DFT results

MACE-MPA-0 (machine-learned potential) run on AcCsSSe in R3m finished: heat of formation = -1.82 eV/atom